At the Boltzmann equation in r2SCAN level, CdBeF4 (I4_1/a) (temperature: 300) shows an average lattice thermal conductivity at room temperature from the Boltzmann transport equation with r2SCAN of 3.56 W m⁻¹ K⁻¹. At the HSE06+D3 level, orthorhombic NaOH shows a computed bandgap of 5.07 eV. At the DFT-HSE06 level, Hg3GeF6 (P2/m) shows a computed bandgap of 1.30 eV. According to r2SCAN+rVV10, BaPbHf2S6 (Pmn2_1) (remark: without LO-TO splitting) has a highest Γ-point phonon frequency of 429 cm-1. At the DFT-HSE06 level, Cu2ZnSiSe4 (Pmm2) shows a computed bandgap of 0.55 eV. Experiment gives Cu2ZnSiSe4 (wurtz-stannite, Pmn21) a band gap of 2.2 eV (indirect, E parallel to c, extrapolated to 0 K). At the DFT-r2SCAN level, Sc3Mg5 (Im-3m) shows a V/N of 23.1 Å^3/atom. According to DFT-r2SCAN, Li4CuSbO5 (C2/m) has a static dielectric constant κ of 11.1. According to G0W0 from r2SCAN, TeOF2 (Cmcm) (start: r²SCAN) has a G0W0-corrected r2SCAN minimum direct band gap of 5.97 eV and a r2SCAN-based G0W0 direct–fundamental gap difference of 0.44 eV. At the time-dependent LDA level, W2ReAlSi5 (I4mm) shows an energy loss at the strongest EEL peak by time-dependent density functional theory of 21.9 eV. According to DFT-r2SCAN, D024 ThPd3 has a V/N of 18.5 Å^3/atom. At the r2SCAN, from the optical spectrum level, SrIr2As2 (I4/mmm) (wavelength: 633, thickness: 10) shows a plasma frequency of the Drude term of 4.37 eV. At the r2SCAN+rVV10 level, RbBiS2 (P2_1/c) shows an orientation-averaged dn/dp of 44.79 10⁻³ per GPa, a highest photoelastic stress coefficient of 61.37 per TPa, a max. AOFM for longitudinal acoustic waves of 195.8 10⁻¹⁵ s³/kg and a maximum n⁷p²/(ρv) for Brillouin scattering of 1419 10⁻⁹ m² s/kg. At the DFT-HSE06 level, GaPN2 (Cc) shows a computed direct band gap of 3.82 eV and a mass density of 4.02 g/cm³. At the r2SCAN+rVV10, from the optical spectrum level, CaPtN (Pmmm) shows a plasma frequency of the Drude term of 5.21 eV. According to DFT-r2SCAN, IrAl2Si (P-3m1) has a ΔE_f of -0.55 eV per atom. At the DFT-r2SCAN level, In3Pb (R-3m) shows a ΔE_f of 0.01 eV per atom.